DFT results

r2SCAN ΔSCF on r2SCAN+rVV10 geometries gives a surface Ru atom (bonded to 2 H and 9 Ru; level with the adsorbate-free surface's top heavy atom) beside reacted O3 (split into H2O2 (with H2 from the slab, on Ru) and O (on Ru)) on 1 ML H(fcc)/Ru(0001) (adsorbed at a surface density of 0.99 × 10¹⁴ per cm²) (remark: other products may be lower) an EB(Ru 3d5/2) (EF = 0, calibrated to one experimental line) of 279.71 eV, a ΔEB(Ru 3d5/2) relative to the substrate line of -0.28 eV, a Ru 3d5/2 XPS shift due to initial-state effects, measured from the substrate's own peak of -0.23 eV and a screening component of the substrate-referenced ruthenium 3d5/2 binding-energy shift of -0.05 eV.

r2SCAN ΔSCF on r2SCAN+rVV10 geometries gives a surface Ru atom (bonded to 6 Al and 4 Ru, and to 2 C of the adsorbate; 0.2 Å above the adsorbate-free surface's top heavy atom) beside intact adsorbed Mo(CO)6 on clean (110) surface of RuAl (adsorbed at a surface density of 1.00 × 10¹⁴ per cm²) (remark: its lab check passed, but had no case like this; its calibration, in a metal, may not carry over; at best metastable, as a reacted form is lower) an EB(Ru 3d5/2) (EF = 0, calibrated to one experimental line) of 279.17 eV.